Computed values

NiAlS2 [I212121]
functional: r²SCAN shifted to the HSE06 gap
coefficient of direct absorption for 589 nm light: 5.3 per μm

CaCoO(AsO4) [P212121]
functional: r²SCAN+U
spacing between the uppermost valence band and the next one of like spin: 0.00 eV

AuRhBr4 [C2/c], 197Au Mössbauer spectrum
functional: r²SCAN+rVV10
QS(Au): -3.88 mm/s
V<sub>zz</sub>(Au): -36.6 ×10²¹ V/m²
η of the EFG at Au: 0.04

MgCoPdO<sub>4</sub> [Imma]
functional: r²SCAN+U
√⟨u_a²⟩ of Pd at 298 K: 0.058 Å
root mean square displacement (RMSD) of Pd along the crystallographic b axis at 298 K: 0.053 Å
rms vibrational amplitude of palladium in the c direction at 298 K: 0.058 Å
√⟨u_a²⟩ of O at 298 K: 0.077 Å
root mean square displacement (RMSD) of O along the crystallographic b axis at 298 K: 0.072 Å
rms vibrational amplitude of oxygen in the c direction at 298 K: 0.077 Å

TlHgAsS<sub>3</sub> [Cmce], mobile electrons
functional: r²SCAN + SOC
Seebeck coefficient at 900 K and a carrier concentration of 1e+21 cm⁻³: -108 μV/K

half-Heusler ScAuSn, H at an interstitial site
functional: HSE06
charge-state transition level (0/-) referenced to the VBM: 0.03 eV
charge-state transition level (0/-) under the CBM: 0.28 eV

CoNiZnAl [P4mm]
functional: r²SCAN + SOC
orbital moment μ<sub>L</sub> of Co for spins parallel to the c axis: 0.045 μB
m<sub>L</sub>(Co) with spins along the a direction: 0.046 μB

FeNi<sub>2</sub>Pt<sub>9</sub> [P4/mmm]
functional: r²SCAN + SOC
orbital moment μ<sub>L</sub> of Fe for spins parallel to the c axis: 0.093 μB
orbital moment μ<sub>L</sub> of Ni for spins parallel to the c axis: 0.006 μB
m<sub>L</sub>(Fe) with spins along the a direction: 0.077 μB
m<sub>L</sub>(Ni) with spins along the a direction: -0.005 μB

Ta<sub>2</sub>FePd<sub>9</sub> [P4/mmm]
functional: r²SCAN + SOC
magnetocrystalline anisotropy coefficient: 0.24 MJ/m³
magnetic anisotropy energy (MAE): 0.27 meV per magnetic atom

Ba<sub>2</sub>Ag<sub>3</sub>AuBi<sub>4</sub> [P-4m2], gold-197 Mössbauer spectra
functional: r²SCAN+rVV10
QS(Au): -0.25 mm/s
V<sub>zz</sub>(Au): -2.37 ×10²¹ V/m²
η of the EFG at Au: 0.00

CuAgAuZn<sub>2</sub> [Cmcm]
functional: r²SCAN
V<sub>zz</sub>(Au): -4.96 ×10²¹ V/m²
η of the EFG at Au: 0.79
magnitude of the Au quadrupole coupling constant: 65.6 MHz
frequency of the uppermost Au NQR line: 36.0 MHz

Na<sub>4</sub>Al<sub>3</sub>Si<sub>3</sub>O<sub>12</sub> [P-43n]
functional: r²SCAN
Si–O nearest-neighbor distance: 1.63 Å
Al–O nearest-neighbor distance: 1.75 Å
Na–O nearest-neighbor distance: 2.33 Å